First-principles data

clean InP(110) slab, surface In atom (bonded to 3 P, and to O of the adsorbate; 0.5 Å below the adsorbate-free surface's top heavy atom) beside intact adsorbed MeOH, adsorbed at a surface density of 0.68 × 10¹⁴ per cm² | r2SCAN ΔSCF on r2SCAN+rVV10 geometries (remark: its lab check passed, but had no case like this) | In 3d5/2 core-level shift with respect to the substrate line 0.12 eV | initial-state term of ΔEB(In 3d5/2) relative to the substrate line -0.15 eV | In 3d5/2 core-level shift from the substrate line (final-state part only) 0.27 eV
bare amorphous InGaZnO4, In atom (bonded to 3 Cl, and to 2 O of the surface) of intact adsorbed InCl3, coverage 0.86 per nm² | r2SCAN ΔSCF on r2SCAN+rVV10 geometries (remark: not checked against measurements; one small patch, and a learned potential made the glass) | In 3d5/2 core-level shift with respect to In bound to 3 Cl atoms in gaseous InCl3 -2.08 eV | In 3d5/2 BE shift, initial-state part (reference: In bonded to 3 Cl in gas-phase InCl3) -0.80 eV | core-hole screening part of the In 3d5/2 CLS relative to In coordinated to 3 Cl in an isolated InCl3 molecule -1.28 eV
hydroxylated (111) surface of bixbyite-type In2O3 with a bridging OH coverage of 3.4 nm⁻², surface In atom (bonded to 5 O; 1.5 Å below the adsorbate-free surface's top heavy atom) beside the adsorbed product of the step O-H* + HfCl4 → O-HfCl3* + HCl, adsorbed at a surface density of 0.56 × 10¹⁴ per cm² | r2SCAN ΔSCF on r2SCAN+rVV10 geometries (remark: its lab check passed, but had no case like this; the product may have lower forms) | In 3d5/2 core-level shift with respect to the substrate line 0.50 eV | initial-state term of ΔEB(In 3d5/2) relative to the substrate line 0.45 eV | In 3d5/2 core-level shift from the substrate line (final-state part only) 0.05 eV
α-cristobalite SiO2(101) with 4.9 single silanols per nm², In atom (bonded to 3 C, and to O of the surface) of intact adsorbed InMe3, coverage 0.61 per nm² | HSE06 ΔSCF on r2SCAN+rVV10 geometries (remark: not checked against measurements) | ΔCEBE(In 3d5/2) relative to In bonded to 3 C in gas-phase InMe3 -1.01 eV